Relaxed structures from a DFT study of Ge on Mg's site in MgZnSe2 (P-4m2)

They can include metastable forms and reference structures, such as a clean host or a free molecule. Learned potentials proposed many of the starting structures, and made any amorphous part.

A periodic cell (GeMg11Se24Zn12, charge +2), relaxed in r2SCAN+rVV10 with forces of up to 0.11 eV/Å left:
48
Lattice="-4.0806 -8.1612 -5.8158 4.0806 -8.1612 5.8158 -8.1612 4.0806 5.8158" pbc="T T T"
Zn -6.214 -6.175 -2.898
Se -6.143 -4.117 -1.573
Se -2.082 -4.143 -1.562
Se -2.079 -12.175 -1.539
Se -6.107 -8.177 -1.528
Se -2.049 -8.166 -1.497
Mg -4.117 -12.196 0.001
Mg -4.092 -8.185 0.042
Mg -8.127 -4.102 0.037
Mg -4.118 -4.127 -0.016
Se -0.014 -14.39 1.435
Se -0.001 -1.939 1.425
Se -8.124 -6.144 1.513
Se -4.069 -6.134 1.527
Se -4.109 -2.065 1.481
Se -8.136 -2.036 1.489
Se -4.103 -10.217 1.589
Se 0.013 -10.21 1.562
Se 0.036 -6.112 1.554
Zn -2.038 -10.194 2.928
Zn -6.157 -10.098 2.91
Zn -10.108 -6.055 2.903
Zn -6.09 -6.108 2.915
Zn -2.035 -6.115 2.894
Zn -10.11 -2.111 2.9
Zn -6.12 -2.07 2.906
Zn -2.139 -2.004 2.893
Se -2.014 -4.045 4.228
Se -6.1 -8.13 4.323
Se -1.978 -8.146 4.284
Se -6.124 -4.083 4.292
Se -6.116 -0.034 4.296
Se -6.23 -12.241 4.371
Se 2.132 -8.158 4.366
Mg -8.178 -0.056 5.749
Mg -8.169 -8.111 5.762
Mg -4.03 -8.148 5.799
Mg -8.137 -4.082 5.836
Mg -4.059 -4.065 5.76
Mg -4.074 -0.016 5.81
Mg -0.025 -8.135 5.894
Se -4.08 -6.095 7.316
Se -4.066 -2.057 7.336
Se -0.067 -6.066 7.365
Zn -6.08 -6.207 8.694
Zn -2.11 -6.206 8.728
Zn -6.07 -1.938 8.701
Ge -4.086 -4.082 11.621

A periodic cell (GeMg11Se24Zn12), relaxed in r2SCAN+rVV10 with forces of up to 0.11 eV/Å left:
48
Lattice="-4.0806 -8.1612 -5.8158 4.0806 -8.1612 5.8158 -8.1612 4.0806 5.8158" pbc="T T T"
Zn -2.02 -10.22 -2.868
Zn -6.121 -6.105 -2.862
Zn -2.014 -6.096 -2.87
Se -2.016 -12.271 -1.509
Se -6.109 -8.157 -1.501
Se -2.025 -8.156 -1.524
Se -6.103 -4.059 -1.49
Se -2.02 -4.053 -1.496
Mg -4.059 -12.252 0.008
Mg -8.152 -8.149 0.013
Mg -4.053 -8.143 0.001
Ge -12.2 -4.088 0.014
Mg -8.142 -4.065 0.022
Mg -4.058 -4.073 0.023
Se -4.037 -10.192 1.499
Se 0.004 -10.201 1.516
Se -8.161 -6.112 1.537
Se -4.073 -6.116 1.537
Se -0.009 -6.125 1.52
Se -8.155 -2.027 1.542
Se 0.009 -14.188 1.608
Se -0.007 -2.141 1.627
Se -4.067 -2.038 1.55
Zn -6.083 -10.174 2.864
Zn -2.025 -10.203 2.914
Zn -6.115 -6.112 2.915
Zn -2.034 -6.126 2.922
Zn -6.11 -2.033 2.923
Zn -2.057 -2.06 2.971
Se -6.004 -12.231 4.197
Se 1.994 -8.165 4.226
Se -6.107 -8.161 4.284
Se -2.035 -8.168 4.3
Se -6.115 -4.076 4.301
Se -2.043 -4.109 4.334
Se -6.105 0.011 4.3
Mg -8.14 -8.152 5.811
Mg -4.074 -8.164 5.815
Mg 0.012 -8.181 5.815
Mg -8.155 -4.081 5.82
Mg -4.086 -4.089 5.838
Mg -8.143 -0.008 5.822
Se -4.063 -6.134 7.345
Se 0.044 -6.143 7.329
Se -4.069 -2.034 7.337
Zn -6.116 -6.136 8.702
Zn -2 -6.14 8.693
Zn -6.123 -2.031 8.696

A periodic cell (GeMg11Se24Zn12, charge +1, atomic moments summing to 0.7 μB), relaxed in r2SCAN+rVV10:
48
Lattice="-4.0806 -8.1612 -5.8158 4.0806 -8.1612 5.8158 -8.1612 4.0806 5.8158" pbc="T T T"
Zn -6.171 -6.128 -2.891
Se -2.051 -12.216 -1.53
Se -6.114 -8.16 -1.529
Se -2.039 -8.156 -1.514
Se -6.135 -4.082 -1.538
Se -2.058 -4.089 -1.53
Mg -4.095 -12.221 -0.006
Mg -4.081 -8.166 0.012
Mg -8.142 -4.084 0.028
Mg -4.101 -4.096 -0.001
Se -0.006 -14.268 1.526
Se -4.083 -10.204 1.54
Se 0.002 -10.191 1.538
Se -8.147 -6.131 1.517
Se -4.076 -6.123 1.522
Se 0.013 -6.11 1.533
Se -8.156 -2.032 1.514
Se -4.093 -2.045 1.506
Se 0 -2.034 1.515
Zn -2.042 -10.19 2.915
Zn -6.13 -10.146 2.891
Zn -10.149 -6.093 2.917
Zn -6.105 -6.114 2.907
Zn -2.039 -6.113 2.897
Zn -10.158 -2.054 2.922
Zn -6.122 -2.054 2.904
Zn -2.092 -2.025 2.909
Se -6.124 -12.239 4.283
Se 2.044 -8.153 4.284
Se -6.112 -8.148 4.299
Se -2.018 -8.149 4.284
Se -6.124 -4.082 4.287
Se -2.033 -4.067 4.267
Se -6.118 -0.01 4.288
Ge -8.158 -12.234 5.81
Mg -4.062 -8.156 5.805
Mg -0.018 -8.152 5.845
Mg -8.161 -8.116 5.787
Mg -8.148 -4.071 5.821
Mg -4.076 -4.075 5.79
Mg -8.163 -0.024 5.781
Mg -4.077 -0.003 5.806
Se -4.081 -6.111 7.326
Se -0.019 -6.099 7.34
Se -4.072 -2.043 7.327
Zn -6.105 -6.16 8.698
Zn -2.063 -6.168 8.706
Zn -6.095 -1.983 8.698

A periodic cell (GeMg23Se48Zn24, charge +2), relaxed in r2SCAN+rVV10:
96
Lattice="0 8.1612 11.6317 8.1612 -12.2419 0 8.1612 12.2419 0" pbc="T T T"
Mg 8.153 -4.091 0.003
Mg 8.159 0.01 0.006
Mg 4.102 4.106 0.001
Mg 8.156 4.107 0.015
Mg 12.214 4.109 0
Mg 4.121 0.004 0.055
Mg 12.196 0.01 0.061
Se 8.157 -10.317 1.445
Se 8.155 10.314 1.441
Se 8.157 -6.156 1.522
Se 4.107 -2.051 1.513
Se 8.158 -2.043 1.518
Se 12.209 -2.049 1.514
Se 4.105 2.057 1.518
Se 8.157 2.059 1.531
Se 12.213 2.063 1.522
Se 4.078 6.128 1.532
Se 12.239 6.128 1.534
Se 8.155 6.172 1.534
Zn 6.117 -6.119 2.897
Zn 10.199 -6.121 2.893
Zn 6.148 -2.038 2.923
Zn 10.169 -2.037 2.924
Zn 2.145 1.997 2.933
Zn 14.173 1.998 2.941
Zn 6.142 2.052 2.936
Zn 10.172 2.058 2.935
Zn 6.112 6.127 2.908
Zn 10.201 6.13 2.904
Zn 6.008 10.24 2.929
Zn 10.305 10.245 2.927
Se 2.015 4.054 4.245
Se 14.296 4.055 4.25
Se 6.112 -4.087 4.284
Se 10.203 -4.089 4.282
Se 2.039 -0.004 4.311
Se 6.111 -0.001 4.295
Se 10.204 0.002 4.293
Se 14.274 -0.007 4.313
Se 6.103 4.103 4.298
Se 10.203 4.107 4.298
Se 6.132 8.199 4.26
Se 10.178 8.201 4.255
Mg 8.158 -4.077 5.788
Mg 4.103 -0.005 5.848
Mg 8.158 0.025 5.803
Mg 12.208 -0.008 5.85
Mg 4.053 4.09 5.811
Mg 8.153 4.095 5.816
Mg 12.253 4.09 5.81
Mg 4.076 8.174 5.804
Mg 8.156 8.181 5.816
Mg 12.232 8.176 5.799
Mg 8.156 12.243 5.846
Mg 8.156 16.298 5.795
Se 8.155 -6.119 7.323
Se 8.164 -2.043 7.334
Se 8.156 2.047 7.334
Se 4.069 2.052 7.338
Se 12.24 2.052 7.336
Se 8.157 6.139 7.336
Se 8.157 14.292 7.343
Se 4.049 6.146 7.361
Se 12.261 6.148 7.359
Se 4.06 10.178 7.388
Se 8.161 10.204 7.356
Se 12.259 10.18 7.385
Zn 6.155 -1.934 8.693
Zn 10.168 -1.929 8.705
Zn 6.117 2.071 8.698
Zn 10.194 2.073 8.698
Zn 2.002 6.031 8.694
Zn 14.305 6.023 8.689
Zn 6.122 6.121 8.717
Zn 10.192 6.123 8.722
Zn 6.128 10.211 8.743
Zn 10.193 10.212 8.745
Zn 6.112 14.262 8.707
Zn 10.198 14.264 8.71
Se 6.099 0.028 10.111
Se 10.214 0.033 10.116
Se 2.051 4.068 10.111
Se 6.125 4.087 10.095
Se 10.183 4.088 10.096
Se 14.254 4.065 10.11
Se 6.098 8.16 10.105
Se 10.222 8.163 10.107
Se 6.127 12.25 10.107
Se 10.188 12.251 10.11
Se 1.931 8.165 10.192
Se 14.384 8.165 10.194
Mg 8.154 0.031 11.573
Mg 4.103 4.063 11.625
Mg 12.203 4.065 11.625
Ge 16.318 8.161 11.629
Mg 8.152 16.295 11.567

A periodic cell (GeMg23Se48Zn24), relaxed in r2SCAN+rVV10:
96
Lattice="0 8.1612 11.6317 8.1612 -12.2419 0 8.1612 12.2419 0" pbc="T T T"
Mg 4.08 -4.083 0.002
Mg 12.247 -4.085 0.003
Ge 0.009 -0.004 0.005
Mg 4.104 0 -0.001
Mg 8.168 -0.003 0.005
Mg 12.231 -0.006 0.004
Mg 12.248 4.074 0
Se 8.164 -6.106 1.523
Se 4.073 -2.041 1.525
Se 8.16 -2.04 1.528
Se 12.244 -2.046 1.531
Se 4.077 2.04 1.523
Se 8.161 2.034 1.523
Se 12.246 2.037 1.526
Se 4.085 6.116 1.526
Se 8.164 6.091 1.521
Se 12.244 6.115 1.523
Se 8.167 -10.092 1.619
Se 8.156 10.084 1.627
Zn 6.123 -6.123 2.901
Zn 10.204 -6.12 2.903
Zn 6.117 -2.041 2.901
Zn 10.2 -2.042 2.905
Zn 6.122 2.035 2.899
Zn 10.201 2.032 2.896
Zn 2.066 2.063 2.946
Zn 14.262 2.057 2.937
Zn 6.127 6.113 2.904
Zn 10.203 6.11 2.901
Zn 10.221 10.176 2.943
Zn 6.092 10.174 2.954
Se 6.122 -4.082 4.28
Se 10.202 -4.081 4.285
Se 2.035 0 4.289
Se 6.12 -0.002 4.283
Se 10.202 -0.002 4.286
Se 14.289 0.001 4.288
Se 2.058 4.103 4.315
Se 6.135 4.07 4.278
Se 10.199 4.068 4.277
Se 14.268 4.096 4.309
Se 6.107 8.131 4.318
Se 10.215 8.131 4.31
Mg 8.161 -4.083 5.807
Mg 4.078 0.007 5.805
Mg 8.159 0.004 5.808
Mg 12.246 0.018 5.804
Mg 0 4.081 5.816
Mg 4.106 4.066 5.812
Mg 8.166 4.08 5.814
Mg 12.223 4.076 5.815
Mg 4.068 8.147 5.826
Mg 8.163 8.149 5.824
Mg 12.253 8.151 5.818
Mg 8.162 12.236 5.824
Se 8.169 -6.121 7.337
Se 8.166 -2.039 7.329
Se 4.082 2.035 7.345
Se 8.163 2.04 7.342
Se 12.242 2.043 7.346
Se 4.105 6.094 7.33
Se 12.229 6.109 7.333
Se 4.108 10.219 7.308
Se 8.165 10.193 7.347
Se 12.229 10.209 7.318
Se 8.166 14.282 7.344
Se 8.163 6.112 7.353
Zn 6.108 -2.019 8.686
Zn 10.229 -2.015 8.674
Zn 6.122 2.038 8.724
Zn 10.202 2.041 8.725
Zn 2.066 6.093 8.69
Zn 6.126 6.116 8.735
Zn 10.202 6.118 8.728
Zn 14.274 6.092 8.691
Zn 6.124 10.196 8.724
Zn 10.206 10.195 8.724
Zn 6.124 14.278 8.723
Zn 10.204 14.28 8.729
Se 2.152 8.166 9.999
Se 14.195 8.158 10.012
Se 6.123 -0.005 10.101
Se 10.205 -0.006 10.098
Se 2.041 4.082 10.108
Se 6.122 4.074 10.11
Se 10.207 4.079 10.108
Se 14.285 4.076 10.104
Se 6.145 8.159 10.108
Se 10.197 8.158 10.108
Se 6.123 12.236 10.102
Se 10.21 12.235 10.103
Mg 8.163 0.022 11.622
Mg 8.163 4.088 11.629
Mg 4.082 12.241 11.627
Mg 8.166 12.226 11.623
Mg 8.161 16.293 11.63

A periodic cell (GeMg23Se48Zn24, charge +1, atomic moments summing to 0.7 μB), relaxed in r2SCAN+rVV10:
96
Lattice="0 8.1612 11.6317 8.1612 -12.2419 0 8.1612 12.2419 0" pbc="T T T"
Ge 8.158 -12.236 0.001
Mg 4.09 -4.088 0
Mg 8.159 -4.08 0.004
Mg 12.228 -4.088 -0.001
Mg 4.105 0.001 0.032
Mg 8.16 0.004 0.006
Mg 12.214 0.003 0.031
Mg 4.09 4.09 0.001
Mg 8.16 4.087 0.006
Mg 12.23 4.091 0.001
Se 8.161 -10.196 1.543
Se 8.161 -6.13 1.528
Se 4.088 -2.046 1.525
Se 8.161 -2.04 1.527
Se 12.235 -2.045 1.524
Se 4.086 2.048 1.526
Se 8.16 2.047 1.531
Se 12.233 2.049 1.526
Se 4.081 6.122 1.529
Se 8.161 6.137 1.529
Se 12.241 6.123 1.53
Se 8.162 10.205 1.534
Zn 6.119 -6.119 2.903
Zn 10.203 -6.119 2.902
Zn 6.132 -2.041 2.918
Zn 10.191 -2.041 2.916
Zn 2.094 2.034 2.938
Zn 6.129 2.042 2.92
Zn 10.19 2.043 2.922
Zn 14.226 2.033 2.937
Zn 6.119 6.119 2.906
Zn 10.203 6.12 2.905
Zn 6.067 10.212 2.934
Zn 10.255 10.213 2.934
Se 6.116 -4.085 4.289
Se 10.204 -4.084 4.288
Se 2.038 0 4.301
Se 6.115 -0.002 4.293
Se 10.205 -0.002 4.293
Se 14.281 -0.001 4.301
Se 2.035 4.08 4.283
Se 6.116 4.087 4.291
Se 10.201 4.088 4.291
Se 14.283 4.079 4.284
Se 6.125 8.169 4.284
Se 10.194 8.169 4.284
Mg 8.16 -4.08 5.801
Mg 4.088 0.002 5.829
Mg 8.16 0.013 5.809
Mg 12.23 0.001 5.829
Mg 4.078 4.082 5.817
Mg 8.158 4.086 5.817
Mg 12.239 4.083 5.817
Mg 4.078 8.164 5.814
Mg 8.159 8.165 5.822
Mg 12.24 8.165 5.812
Mg 8.158 12.242 5.833
Mg 8.159 16.311 5.809
Se 8.16 -6.121 7.332
Se 8.163 -2.041 7.334
Se 4.077 2.045 7.344
Se 8.161 2.042 7.341
Se 12.245 2.045 7.344
Se 4.075 6.128 7.349
Se 8.16 6.125 7.345
Se 12.244 6.129 7.348
Se 8.162 10.202 7.349
Se 8.161 14.287 7.344
Se 4.08 10.195 7.354
Se 12.244 10.197 7.354
Zn 6.134 -1.98 8.696
Zn 10.192 -1.983 8.697
Zn 6.121 2.053 8.713
Zn 10.201 2.052 8.713
Zn 2.028 6.067 8.696
Zn 6.124 6.118 8.728
Zn 10.197 6.118 8.728
Zn 14.289 6.069 8.694
Zn 6.126 10.205 8.735
Zn 10.198 10.205 8.734
Zn 6.121 14.275 8.719
Zn 10.201 14.274 8.719
Se 6.113 0.01 10.11
Se 10.208 0.009 10.109
Se 2.046 4.076 10.109
Se 6.122 4.08 10.105
Se 10.196 4.08 10.105
Se 14.273 4.077 10.108
Se 2.038 8.162 10.097
Se 6.113 8.161 10.109
Se 10.207 8.161 10.108
Se 14.28 8.163 10.094
Se 6.124 12.245 10.108
Se 10.197 12.245 10.107
Mg 8.16 0.028 11.604
Mg 8.158 16.3 11.602

A periodic cell (GeMg11Se24Zn12), relaxed in r2SCAN+rVV10:
48
Lattice="-4.0806 -8.1612 -5.8158 4.0806 -8.1612 5.8158 -8.1612 4.0806 5.8158" pbc="T T T"
Zn -6.115 -6.057 -2.887
Se -2.048 -12.256 -1.563
Se -6.091 -8.172 -1.554
Se -2.052 -4.107 -1.558
Se -2.023 -8.184 -1.522
Se -6.164 -4.056 -1.519
Mg -8.295 -4.1 -0.088
Mg -4.078 -8.19 -0.002
Mg -4.1 -4.092 -0.033
Ge -1.282 -0.034 0.868
Se 0.055 -14.307 1.519
Se 0.011 -10.264 1.492
Se -4.1 -10.231 1.513
Se -8.129 -6.128 1.474
Se -4.068 -6.128 1.487
Se 0.017 -6.117 1.483
Se -8.129 -2.072 1.48
Se -4.058 -2.056 1.49
Se 0.044 -2.078 1.529
Zn -2.046 -10.225 2.855
Zn -10.103 -6.113 2.904
Zn -6.103 -6.138 2.875
Zn -2.027 -6.144 2.857
Zn -10.104 -2.08 2.902
Zn -6.102 -2.059 2.873
Zn -2.037 -2.132 2.948
Zn -6.117 -10.334 2.96
Se -6.109 -8.189 4.233
Se -2.06 -8.183 4.233
Se 2.03 -8.186 4.189
Se -6.096 -0.012 4.237
Se -6.119 -4.098 4.259
Se -2.044 -4.147 4.296
Se -6.32 -12.264 4.376
Mg -8.144 -8.207 5.735
Mg -8.141 -0.007 5.733
Mg -4.092 -8.181 5.778
Mg -0.049 -8.155 5.761
Mg -8.136 -4.112 5.815
Mg -4.099 -4.103 5.808
Mg 0.008 -4.094 5.806
Mg -4.071 -0.021 5.777
Se -4.043 -6.154 7.302
Se 0.003 -6.118 7.334
Se -4.046 -2.05 7.301
Zn -6.076 -6.177 8.652
Zn -6.08 -2.028 8.656
Zn -2.026 -6.028 8.775

A periodic cell (GeMg11Se24Zn12, charge +2), relaxed in HSE06 with forces of up to 0.11 eV/Å left:
48
Lattice="-4.0806 -8.1612 -5.8158 4.0806 -8.1612 5.8158 -8.1612 4.0806 5.8158" pbc="T T T"
Zn -6.216 -6.172 -2.893
Se -6.144 -4.117 -1.565
Se -2.078 -4.138 -1.557
Se -2.073 -12.184 -1.532
Se -6.107 -8.176 -1.527
Se -2.044 -8.165 -1.497
Mg -4.115 -12.197 0.001
Mg -4.088 -8.184 0.039
Mg -8.127 -4.099 0.037
Mg -4.116 -4.125 -0.016
Se -0.013 -14.41 1.413
Se 0.001 -1.92 1.404
Se -8.133 -6.142 1.51
Se -4.068 -6.133 1.524
Se 0.035 -6.108 1.546
Se -4.103 -2.062 1.479
Se -8.143 -2.036 1.488
Se -4.103 -10.215 1.583
Se 0.013 -10.212 1.557
Zn -2.039 -10.195 2.928
Zn -6.156 -10.097 2.905
Zn -10.108 -6.062 2.912
Zn -6.092 -6.108 2.913
Zn -2.033 -6.114 2.896
Zn -10.112 -2.108 2.906
Zn -6.12 -2.068 2.902
Zn -2.136 -2.007 2.898
Se -2.016 -4.046 4.236
Se -6.105 -8.134 4.324
Se -1.98 -8.147 4.287
Se -6.124 -4.081 4.294
Se -6.117 -0.028 4.297
Se -6.251 -12.241 4.393
Se 2.156 -8.157 4.384
Mg -8.179 -0.053 5.749
Ge 4.072 -8.164 5.805
Mg -8.169 -8.111 5.765
Mg -4.032 -8.148 5.797
Mg -8.137 -4.082 5.837
Mg -4.06 -4.067 5.765
Mg -4.073 -0.017 5.81
Mg -0.022 -8.136 5.889
Se -4.081 -6.097 7.316
Se -4.069 -2.055 7.336
Se -0.059 -6.072 7.358
Zn -6.083 -6.211 8.69
Zn -2.106 -6.205 8.721
Zn -6.075 -1.938 8.698

A periodic cell (GeMg11Se24Zn12, charge +1, net moment 1 μB), relaxed in HSE06:
48
Lattice="-4.0806 -8.1612 -5.8158 4.0806 -8.1612 5.8158 -8.1612 4.0806 5.8158" pbc="T T T"
Zn -6.171 -6.128 -2.889
Se -2.052 -12.217 -1.524
Se -6.113 -8.16 -1.523
Se -2.04 -8.156 -1.508
Se -6.135 -4.082 -1.533
Se -2.059 -4.09 -1.525
Mg -4.096 -12.221 -0.006
Mg -4.082 -8.166 0.013
Mg -8.141 -4.085 0.027
Mg -4.102 -4.096 -0.001
Se -0.008 -14.268 1.521
Se -4.082 -10.204 1.535
Se 0.001 -10.191 1.534
Se -8.148 -6.131 1.511
Se -4.075 -6.123 1.517
Se 0.012 -6.11 1.529
Se -8.156 -2.032 1.508
Se -4.092 -2.046 1.5
Se -0.001 -2.034 1.51
Zn -2.042 -10.19 2.918
Zn -6.13 -10.145 2.89
Zn -10.15 -6.093 2.917
Zn -6.105 -6.114 2.905
Zn -2.039 -6.113 2.899
Zn -10.158 -2.055 2.922
Zn -6.122 -2.053 2.903
Zn -2.092 -2.025 2.912
Se -6.123 -12.238 4.288
Se 2.043 -8.154 4.289
Se -6.111 -8.147 4.304
Se -2.018 -8.149 4.29
Se -6.123 -4.08 4.291
Se -2.032 -4.067 4.272
Se -6.117 -0.01 4.292
Ge -8.158 -12.234 5.81
Mg -4.06 -8.156 5.805
Mg -0.019 -8.152 5.845
Mg -8.161 -8.116 5.787
Mg -8.148 -4.071 5.821
Mg -4.075 -4.075 5.789
Mg -8.163 -0.024 5.781
Mg -4.076 -0.003 5.806
Se -4.081 -6.111 7.32
Se -0.018 -6.099 7.334
Se -4.073 -2.043 7.322
Zn -6.106 -6.16 8.698
Zn -2.062 -6.167 8.704
Zn -6.096 -1.984 8.698

A periodic cell (GeMg11Se24Zn12), relaxed in HSE06:
48
Lattice="-4.0806 -8.1612 -5.8158 4.0806 -8.1612 5.8158 -8.1612 4.0806 5.8158" pbc="T T T"
Zn -2.021 -10.221 -2.868
Zn -6.122 -6.105 -2.86
Zn -2.014 -6.096 -2.87
Se -2.016 -12.271 -1.503
Se -6.108 -8.157 -1.495
Se -2.025 -8.156 -1.519
Se -6.102 -4.059 -1.485
Se -2.021 -4.053 -1.491
Mg -4.06 -12.252 0.008
Mg -8.15 -8.15 0.013
Mg -4.054 -8.143 0.001
Ge -12.199 -4.088 0.014
Mg -8.141 -4.066 0.022
Mg -4.059 -4.073 0.023
Se -4.036 -10.192 1.493
Se 0.002 -10.2 1.511
Se -8.162 -6.113 1.532
Se -4.071 -6.116 1.532
Se -0.01 -6.125 1.515
Se -8.155 -2.027 1.536
Se -4.066 -2.039 1.545
Se 0.008 -14.188 1.603
Se -0.008 -2.141 1.622
Zn -6.082 -10.173 2.863
Zn -2.025 -10.203 2.916
Zn -6.115 -6.111 2.913
Zn -2.035 -6.126 2.924
Zn -6.11 -2.032 2.922
Zn -2.058 -2.06 2.974
Se -6.003 -12.23 4.201
Se 1.994 -8.165 4.232
Se -6.106 -8.16 4.289
Se -2.034 -8.168 4.305
Se -6.114 -4.075 4.306
Se -2.042 -4.11 4.34
Se -6.104 0.012 4.304
Mg -8.14 -8.152 5.811
Mg -4.072 -8.165 5.814
Mg 0.011 -8.182 5.815
Mg -8.155 -4.081 5.82
Mg -4.085 -4.09 5.838
Mg -8.142 -0.008 5.822
Se -4.064 -6.134 7.34
Se 0.045 -6.143 7.323
Se -4.069 -2.035 7.331
Zn -6.117 -6.136 8.702
Zn -2 -6.139 8.691
Zn -6.124 -2.031 8.696

A periodic cell (GeMg11Se24Zn12, charge +2), relaxed in DD-RSH-CAM with forces of up to 0.17 eV/Å left:
48
Lattice="-4.0806 -8.1612 -5.8158 4.0806 -8.1612 5.8158 -8.1612 4.0806 5.8158" pbc="T T T"
Zn -6.213 -6.172 -2.892
Se -2.073 -12.189 -1.515
Se -6.106 -8.177 -1.511
Se -2.044 -8.166 -1.481
Se -6.144 -4.116 -1.55
Se -2.078 -4.134 -1.541
Mg -4.115 -12.197 0.002
Mg -4.087 -8.184 0.038
Mg -8.126 -4.099 0.037
Mg -4.117 -4.126 -0.016
Se -0.014 -14.414 1.394
Se 0.001 -1.915 1.385
Se 0.012 -10.213 1.542
Se -8.137 -6.142 1.494
Se -4.069 -6.134 1.509
Se 0.034 -6.107 1.53
Se -4.099 -2.061 1.463
Se -8.147 -2.036 1.473
Se -4.103 -10.214 1.567
Zn -2.04 -10.194 2.928
Zn -6.156 -10.1 2.904
Zn -10.112 -6.064 2.914
Zn -6.093 -6.109 2.912
Zn -2.034 -6.114 2.896
Zn -10.115 -2.106 2.908
Zn -6.12 -2.067 2.9
Zn -2.133 -2.008 2.899
Se -6.105 -8.137 4.34
Se -1.979 -8.147 4.302
Se -6.125 -4.08 4.309
Se -2.017 -4.047 4.253
Se -6.117 -0.025 4.311
Se -6.256 -12.241 4.411
Se 2.162 -8.157 4.404
Mg -8.18 -0.053 5.749
Ge 4.072 -8.163 5.805
Mg -8.17 -8.11 5.765
Mg -4.031 -8.147 5.797
Mg -8.138 -4.083 5.838
Mg -4.059 -4.068 5.765
Mg -4.072 -0.018 5.81
Mg -0.022 -8.136 5.889
Se -4.08 -6.097 7.301
Se -0.054 -6.073 7.341
Se -4.069 -2.056 7.32
Zn -6.084 -6.208 8.689
Zn -2.103 -6.202 8.718
Zn -6.075 -1.941 8.698

A periodic cell (GeMg11Se24Zn12, charge +1, net moment 1 μB), relaxed in DD-RSH-CAM:
48
Lattice="-4.0806 -8.1612 -5.8158 4.0806 -8.1612 5.8158 -8.1612 4.0806 5.8158" pbc="T T T"
Zn -6.171 -6.128 -2.889
Se -2.051 -12.217 -1.512
Se -6.113 -8.16 -1.51
Se -2.039 -8.156 -1.496
Se -6.135 -4.082 -1.52
Se -2.058 -4.09 -1.513
Mg -4.095 -12.221 -0.006
Mg -4.081 -8.166 0.013
Mg -8.142 -4.085 0.027
Mg -4.101 -4.096 -0.001
Se -0.007 -14.268 1.508
Se -4.082 -10.204 1.523
Se 0.001 -10.191 1.521
Se -8.148 -6.131 1.499
Se -4.075 -6.123 1.505
Se 0.012 -6.11 1.516
Se -8.156 -2.032 1.495
Se -4.093 -2.046 1.488
Se -0.001 -2.034 1.498
Zn -2.042 -10.19 2.917
Zn -6.13 -10.145 2.89
Zn -10.15 -6.093 2.916
Zn -6.105 -6.113 2.906
Zn -2.039 -6.113 2.899
Zn -10.158 -2.055 2.922
Zn -6.122 -2.053 2.903
Zn -2.092 -2.025 2.912
Se -6.123 -12.238 4.3
Se 2.044 -8.154 4.301
Se -6.112 -8.147 4.316
Se -2.018 -8.149 4.303
Se -6.123 -4.08 4.303
Se -2.032 -4.067 4.285
Se -6.117 -0.009 4.305
Ge -8.158 -12.234 5.81
Mg -4.061 -8.156 5.805
Mg -0.018 -8.152 5.845
Mg -8.161 -8.116 5.787
Mg -8.148 -4.071 5.821
Mg -4.075 -4.076 5.789
Mg -8.163 -0.024 5.781
Mg -4.076 -0.003 5.806
Se -4.082 -6.111 7.307
Se -0.018 -6.099 7.322
Se -4.073 -2.043 7.309
Zn -6.106 -6.161 8.698
Zn -2.063 -6.167 8.704
Zn -6.096 -1.984 8.698

A periodic cell (GeMg11Se24Zn12), relaxed in DD-RSH-CAM:
48
Lattice="-4.0806 -8.1612 -5.8158 4.0806 -8.1612 5.8158 -8.1612 4.0806 5.8158" pbc="T T T"
Zn -2.013 -10.223 -2.862
Zn -6.128 -6.1 -2.857
Se -2.016 -12.271 -1.487
Se -6.11 -8.156 -1.485
Se -2.025 -8.155 -1.506
Se -6.095 -4.057 -1.471
Se -2.018 -4.053 -1.475
Mg -4.06 -12.252 0.008
Mg -8.152 -8.15 0.011
Mg -4.057 -8.143 0
Ge -12.206 -4.086 0.016
Mg -8.131 -4.066 0.021
Mg -4.056 -4.073 0.025
Se -4.037 -10.191 1.479
Se 0.002 -10.195 1.498
Se -8.16 -6.112 1.518
Se -4.071 -6.116 1.519
Se -0.008 -6.131 1.504
Se -8.155 -2.028 1.522
Se -4.069 -2.038 1.532
Se 0.011 -14.169 1.606
Se -0.002 -2.16 1.623
Zn -6.08 -10.169 2.86
Zn -2.024 -10.204 2.914
Zn -6.114 -6.112 2.913
Zn -2.034 -6.125 2.923
Zn -6.113 -2.033 2.921
Zn -2.06 -2.063 2.973
Zn -10.17 -2.012 2.952
Se -5.982 -12.233 4.202
Se 1.97 -8.166 4.233
Se -6.108 -8.16 4.302
Se -2.04 -8.169 4.314
Se -6.114 -4.076 4.316
Se -6.107 0.011 4.317
Se -2.042 -4.109 4.353
Mg -4.074 -8.165 5.814
Mg -0.001 -8.181 5.815
Mg -8.139 -8.144 5.814
Mg -8.154 -4.08 5.819
Mg -4.086 -4.089 5.836
Mg -8.141 -0.017 5.826
Se -4.066 -6.134 7.326
Se 0.044 -6.143 7.308
Se -4.068 -2.035 7.318
Zn -6.119 -6.143 8.698
Zn -2 -6.144 8.687
Zn -6.123 -2.025 8.694
